At the HSE06 level, a Ca substitutional on Ge (Ca_Ge) in orthorhombic germanium selenide shows a nearest-neighbour Ca–Se distance, charge state 0 of 2.88 Å and a displacement of Ca from the lattice site in charge state 0 of 0.49 Å.